net deposition reaction MoOCl4 (g) + 1⁄2 CH3CH(CH3)OH (g) -> Mo (s) + 3⁄2 CO (g) + 4 HCl (g) / rev-vdW-DF2 (remark: this method missed its lab check, putting depositions too far uphill) / ΔE_el for the reaction: 3.86 eV / Gibbs free energy of reaction at 200 °C and 1 bar partial pressure of each gas: 0.71 eV / Gibbs free energy of reaction at 300 °C and 1 bar partial pressure of each gas: 0.15 eV / Gibbs free energy of reaction at 400 °C and 1 bar partial pressure of each gas: -0.41 eV
reaction Ru(CH2CHCHCH2)(PhEt)(g) + 2 N2H4(g) → Ru(s) + PhEt(g) + 4 HCN(g) + 5 H2(g), PhEt: ethylbenzene / RPBE//rev-vdW-DF2 (remark: this method missed its lab check, putting depositions too far uphill) / ΔE_el for the reaction: 2.64 eV / Gibbs free energy of reaction at 200 °C and 1 bar partial pressure of each gas: -3.45 eV / Gibbs free energy of reaction at 300 °C and 1 bar partial pressure of each gas: -4.45 eV / Gibbs free energy of reaction at 400 °C and 1 bar partial pressure of each gas: -5.45 eV